When the 119Sn Mössbauer spectrum of RbCrSn2Cl8 [P-1] is calculated with r2SCAN+rVV10, the δ(Sn) relative to CaSnO3 or SnO2 is 4.06 mm/s, the Sn Mössbauer ΔEQ is 0.96 mm/s, the electric field gradient (EFG) Vzz at tin nuclei is -11.5 ×10²¹ V/m² and the quadrupole asymmetry parameter for tin is 0.23.
When the 119Sn Mössbauer spectrum of Tl2BeSnF6 [P1] is calculated with r2SCAN, the δ(Sn) relative to CaSnO3 or SnO2 is 3.18 mm/s, the Sn Mössbauer ΔEQ is 2.29 mm/s, the electric field gradient (EFG) Vzz at tin nuclei is -26.9 ×10²¹ V/m² and the quadrupole asymmetry parameter for tin is 0.41.
We ran r2SCAN+rVV10 on the 119Sn Mössbauer spectrum of Tl2HgSnSe4 [I-42m] and found that its δ(Sn) relative to CaSnO3 or SnO2 is 1.62 mm/s, its Sn Mössbauer ΔEQ is 0.11 mm/s, its electric field gradient (EFG) Vzz at tin nuclei is -1.27 ×10²¹ V/m² and its quadrupole asymmetry parameter for tin is 0.00.
We ran r2SCAN+rVV10 on the 119Sn Mössbauer spectrum of MgCdSnCl6 [P-31c] and found that its δ(Sn) relative to CaSnO3 or SnO2 is 4.40 mm/s, its Sn Mössbauer ΔEQ is 0.02 mm/s, its electric field gradient (EFG) Vzz at tin nuclei is -0.26 ×10²¹ V/m² and its quadrupole asymmetry parameter for tin is 0.00.
We ran r2SCAN on the 119Sn Mössbauer spectrum of Mg3Rh3Sn [R-3m] and found that its δ(Sn) relative to CaSnO3 or SnO2 is 1.48 mm/s, its Sn Mössbauer ΔEQ is -1.22 mm/s, its electric field gradient (EFG) Vzz at tin nuclei is 14.7 ×10²¹ V/m² and its quadrupole asymmetry parameter for tin is 0.00.
We ran r2SCAN on the 119Sn Mössbauer spectrum of SrSnTeO6 [P-31c] and found that its δ(Sn) relative to CaSnO3 or SnO2 is 0.14 mm/s, its Sn Mössbauer ΔEQ is -0.49 mm/s, its electric field gradient (EFG) Vzz at tin nuclei is 5.89 ×10²¹ V/m² and its quadrupole asymmetry parameter for tin is 0.00.
We ran r2SCAN+rVV10 on the 119Sn Mössbauer spectrum of C6H10Cl6N4Sn [P21/c] and found that its δ(Sn) relative to CaSnO3 or SnO2 is 0.67 mm/s, its Sn Mössbauer ΔEQ is -0.23 mm/s, its electric field gradient (EFG) Vzz at tin nuclei is 2.80 ×10²¹ V/m² and its quadrupole asymmetry parameter for tin is 0.28.
We ran r2SCAN+rVV10 on the 119Sn Mössbauer spectrum of NaSn2As2 [R-3m] and found that its δ(Sn) relative to CaSnO3 or SnO2 is 2.28 mm/s, its Sn Mössbauer ΔEQ is 0.38 mm/s, its electric field gradient (EFG) Vzz at tin nuclei is -4.61 ×10²¹ V/m² and its quadrupole asymmetry parameter for tin is 0.00.
When the 119Sn Mössbauer spectrum of IrSn4 [Ccce] is calculated with r2SCAN, the δ(Sn) relative to CaSnO3 or SnO2 is 2.19 mm/s, the Sn Mössbauer ΔEQ is -0.99 mm/s, the electric field gradient (EFG) Vzz at tin nuclei is 11.1 ×10²¹ V/m² and the quadrupole asymmetry parameter for tin is 0.71.
We ran r2SCAN on the 119Sn Mössbauer spectrum of Zn2Ga4Sn [C2/m] and found that its δ(Sn) relative to CaSnO3 or SnO2 is 3.05 mm/s, its Sn Mössbauer ΔEQ is 0.34 mm/s, its electric field gradient (EFG) Vzz at tin nuclei is -3.67 ×10²¹ V/m² and its quadrupole asymmetry parameter for tin is 0.90.
We ran r2SCAN+rVV10 on the 119Sn Mössbauer spectrum of SnIrTe4 [C2/m] and found that its δ(Sn) relative to CaSnO3 or SnO2 is 2.10 mm/s, its Sn Mössbauer ΔEQ is 0.59 mm/s, its electric field gradient (EFG) Vzz at tin nuclei is -6.27 ×10²¹ V/m² and its quadrupole asymmetry parameter for tin is 0.90.
We ran r2SCAN+rVV10 on the 119Sn Mössbauer spectrum of SrSnSe2 [P21/m] and found that its δ(Sn) relative to CaSnO3 or SnO2 is 3.72 mm/s, its Sn Mössbauer ΔEQ is -0.56 mm/s, its electric field gradient (EFG) Vzz at tin nuclei is 6.62 ×10²¹ V/m² and its quadrupole asymmetry parameter for tin is 0.38.
When the 119Sn Mössbauer spectrum of Ba3LaSn2O9 [P-3m1] is calculated with r2SCAN, the δ(Sn) relative to CaSnO3 or SnO2 is 0.15 mm/s, the Sn Mössbauer ΔEQ is -0.20 mm/s, the electric field gradient (EFG) Vzz at tin nuclei is 2.47 ×10²¹ V/m² and the quadrupole asymmetry parameter for tin is 0.00.
We ran r2SCAN on the 119Sn Mössbauer spectrum of BiFe2SnO6 [P1] and found that its δ(Sn) relative to CaSnO3 or SnO2 is 0.32 mm/s, its Sn Mössbauer ΔEQ is -0.24 mm/s, its electric field gradient (EFG) Vzz at tin nuclei is 2.92 ×10²¹ V/m² and its quadrupole asymmetry parameter for tin is 0.17.
We ran r2SCAN on the 119Sn Mössbauer spectrum of TiRhSn [P-62m] and found that its δ(Sn) relative to CaSnO3 or SnO2 is 1.51 mm/s, its Sn Mössbauer ΔEQ is -1.11 mm/s and its electric field gradient (EFG) Vzz at tin nuclei is 13.3 ×10²¹ V/m².
When the 119Sn Mössbauer spectrum of Sc6SnAs2Te3 [C2/m] is calculated with r2SCAN, the δ(Sn) relative to CaSnO3 or SnO2 is 1.92 mm/s, the Sn Mössbauer ΔEQ is 0.19 mm/s, the electric field gradient (EFG) Vzz at tin nuclei is -2.25 ×10²¹ V/m² and the quadrupole asymmetry parameter for tin is 0.24.
When the 119Sn Mössbauer spectrum of AgInSnS4 [Imma] is calculated with r2SCAN, the δ(Sn) relative to CaSnO3 or SnO2 is 1.21 mm/s, the Sn Mössbauer ΔEQ is 0.37 mm/s, the electric field gradient (EFG) Vzz at tin nuclei is -4.27 ×10²¹ V/m² and the quadrupole asymmetry parameter for tin is 0.57.
We ran r2SCAN+rVV10 on the 119Sn Mössbauer spectrum of CaPb2SnCl8 [P2/m] and found that its δ(Sn) relative to CaSnO3 or SnO2 is 4.36 mm/s, its Sn Mössbauer ΔEQ is -0.27 mm/s, its electric field gradient (EFG) Vzz at tin nuclei is 3.23 ×10²¹ V/m² and its quadrupole asymmetry parameter for tin is 0.31.
When the 119Sn Mössbauer spectrum of Rb2PbSnBr6 [P21/c] is calculated with r2SCAN+rVV10, the δ(Sn) relative to CaSnO3 or SnO2 is 4.16 mm/s, the Sn Mössbauer ΔEQ is -0.11 mm/s, the electric field gradient (EFG) Vzz at tin nuclei is 1.28 ×10²¹ V/m² and the quadrupole asymmetry parameter for tin is 0.33.
We ran r2SCAN on the 119Sn Mössbauer spectrum of Ba2Ni4Ga3Sn [P-4m2] and found that its δ(Sn) relative to CaSnO3 or SnO2 is 1.88 mm/s, its Sn Mössbauer ΔEQ is 0.99 mm/s, its electric field gradient (EFG) Vzz at tin nuclei is -12.0 ×10²¹ V/m² and its quadrupole asymmetry parameter for tin is 0.00.
When the 119Sn Mössbauer spectrum of Fr2SnTeS2 [C2/m] is calculated with r2SCAN+rVV10, the δ(Sn) relative to CaSnO3 or SnO2 is 1.47 mm/s, the Sn Mössbauer ΔEQ is 1.33 mm/s, the electric field gradient (EFG) Vzz at tin nuclei is -14.4 ×10²¹ V/m² and the quadrupole asymmetry parameter for tin is 0.84.
We ran r2SCAN on the 119Sn Mössbauer spectrum of La3IrIn3Sn2 [P-62m] and found that its δ(Sn) relative to CaSnO3 or SnO2 is 1.92 mm/s, its Sn Mössbauer ΔEQ is 1.65 mm/s, its electric field gradient (EFG) Vzz at tin nuclei is -19.9 ×10²¹ V/m² and its quadrupole asymmetry parameter for tin is 0.00.
We ran r2SCAN on the 119Sn Mössbauer spectrum of CaLa5Sn3 [P63/mcm] and found that its δ(Sn) relative to CaSnO3 or SnO2 is 1.85 mm/s, its Sn Mössbauer ΔEQ is 0.37 mm/s, its electric field gradient (EFG) Vzz at tin nuclei is -4.48 ×10²¹ V/m² and its quadrupole asymmetry parameter for tin is 0.12.
We ran r2SCAN on the 119Sn Mössbauer spectrum of AuScSnS3 [Cmcm] and found that its δ(Sn) relative to CaSnO3 or SnO2 is 3.22 mm/s, its Sn Mössbauer ΔEQ is -1.07 mm/s, its electric field gradient (EFG) Vzz at tin nuclei is 11.9 ×10²¹ V/m² and its quadrupole asymmetry parameter for tin is 0.73.
When the 119Sn Mössbauer spectrum of Pt6ZnSn [P4/mmm] is calculated with r2SCAN, the δ(Sn) relative to CaSnO3 or SnO2 is 1.50 mm/s, the Sn Mössbauer ΔEQ is -0.15 mm/s, the electric field gradient (EFG) Vzz at tin nuclei is 1.81 ×10²¹ V/m² and the quadrupole asymmetry parameter for tin is 0.00.
We ran r2SCAN+rVV10 on the 119Sn Mössbauer spectrum of SrCaSn2Br8 [P2/m] and found that its δ(Sn) relative to CaSnO3 or SnO2 is 4.27 mm/s, its Sn Mössbauer ΔEQ is 0.13 mm/s, its electric field gradient (EFG) Vzz at tin nuclei is -1.56 ×10²¹ V/m² and its quadrupole asymmetry parameter for tin is 0.46.
When the 119Sn Mössbauer spectrum of Ca6Sn2NSe [Fm-3m] is calculated with r2SCAN+rVV10, the δ(Sn) relative to CaSnO3 or SnO2 is 1.88 mm/s and the Sn Mössbauer ΔEQ is 0.00 mm/s.
We ran r2SCAN on the 119Sn Mössbauer spectrum of Au4In3Sn [I4/mmm] and found that its δ(Sn) relative to CaSnO3 or SnO2 is 2.36 mm/s.
We ran r2SCAN on the 119Sn Mössbauer spectrum of Ba2InSn [P21/m] and found that its δ(Sn) relative to CaSnO3 or SnO2 is 1.96 mm/s, its Sn Mössbauer ΔEQ is 0.86 mm/s, its electric field gradient (EFG) Vzz at tin nuclei is -9.54 ×10²¹ V/m² and its quadrupole asymmetry parameter for tin is 0.76.
We ran r2SCAN on the 119Sn Mössbauer spectrum of La5Ga2Sn [I4/mcm] and found that its δ(Sn) relative to CaSnO3 or SnO2 is 1.80 mm/s, its Sn Mössbauer ΔEQ is 0.28 mm/s, its electric field gradient (EFG) Vzz at tin nuclei is -3.42 ×10²¹ V/m² and its quadrupole asymmetry parameter for tin is 0.00.
When the 119Sn Mössbauer spectrum of InSnS2Br [P21/m] is calculated with r2SCAN+rVV10, the δ(Sn) relative to CaSnO3 or SnO2 is 3.52 mm/s, the Sn Mössbauer ΔEQ is 1.18 mm/s, the electric field gradient (EFG) Vzz at tin nuclei is -14.2 ×10²¹ V/m² and the quadrupole asymmetry parameter for tin is 0.16.
We ran r2SCAN+rVV10 on the 119Sn Mössbauer spectrum of YIn2SnSe4 [P2/m] and found that its δ(Sn) relative to CaSnO3 or SnO2 is 3.61 mm/s, its Sn Mössbauer ΔEQ is -0.16 mm/s, its electric field gradient (EFG) Vzz at tin nuclei is 1.93 ×10²¹ V/m² and its quadrupole asymmetry parameter for tin is 0.41.